Simulation summary

Q: What does DFT-HSE06 give for Ga2Al5P4Sb3 (R3m) (+3% biaxial strain in the (11-20) plane)?
A: The calculated band gap is 0.21 eV.

Q: What does DFT-HSE06 give for SrSnSeO₆ (P312)?
A: The elastic constant C33 is 120.4 GPa, the elastic constant C44 is 40.51 GPa, the Poisson's ratio (Hill average) is 0.291, the longitudinal speed of sound in a polycrystal is 5.832 km/s, the transverse speed of sound in a polycrystal is 3.164 km/s and the elastic Debye temperature is 440.1 K.